Computed values

Task: estimate the DFT (r2SCAN) result for Ca₅Mg₃ (space group #123).
Answer: ρλ figure of merit along the worst transport axis 14.2 ×10⁻¹⁶ Ω m²